First-principles data

triclinic Y9Fe4Ni2 (100) (space group No. 2) by r²SCAN => γ_surf 1.1 J/m2
Hf2Ti5 (space group R-3m), (11-20) surface by GGA-PBEsol => γ_surf 2.1 J/m2
trigonal Sc2CF2 (0001) (space group No. 164) by r2SCAN+rVV10 => γ_surf 0.2 J/m2
Li2NbN2F (space group P-3m1), (01-13) surface by r²SCAN => γ_surf 0.8 J/m2